DFT-PBE run on EuPd2Ge2 [P4/nmm], +1.5% biaxial strain in the (110) plane finished: perpendicular strain ε_⊥ along the (110) normal = -1.895 %
SevenNet-l3i5 (machine-learned potential) run on rhombohedral WMoN [R3m, #160], at 3 gigapascals finished: volume per atom = 12.1 Å3/atom
DFT-PBEsol run on trigonal Cd₂HgZnS₄ [P3m1, #156], P3m1 configuration, 10% heteroatomic pairs finished: ΔH_f = -0.54 eV/atom
DFT-PBEsol run on t-HfO₂, -1.2% equibiaxial strain in (001) finished: lattice constant a = 3.510 Å, c lattice constant = 5.159 Å, density ρ = 11.00 g/cm^3, nearest-neighbor distance averaged over all atoms = 2.045 Å, minimum first-shell coordination distance d_min of O = 2.045 Å, distance from oxygen to the furthest atom in its first coordination sphere = 2.045 Å; vs lab value: unstrained HfO2 (phase not stated): density = 10.2 g/cm³
DFT-PBEsol run on trigonal Mg₃CdZn₂O₆ [P3m1, #156], at 5 gigapascals (remark: doubtful) finished: directional harmonic mean hole mass ⟨1/m_h*⟩⁻¹ = 1.146 m₀
DFT (LDA) run on ε-TaN [P6̄2m, #189], (0001) biaxial strain, ε_∥ = -3%, ε_⊥ = 0 finished: average DOS within approximately ±0.2 eV of the Fermi level = 0.086 states/eV per atom, E(ε) − E(0) = 54.36 meV/atom, average in-plane normal stress (+ tensile, − compressive) = -28.18 GPa
DFT-PBE run on rhombohedral InAlO₃ [R3c, #161], +3% equibiaxial strain in (0001) finished: perpendicular strain ε_⊥ along the (0001) normal = -1.909 %
PET-OMAD-S (machine-learned potential) run on orthorhombic CdHgTe₂ [Pmc2₁, #26], +3.6% strain applied along the [100] axis finished: E(ε) − E(0) = 4.406 meV/atom, σ_uniaxial (tensile > 0) = 1.149 GPa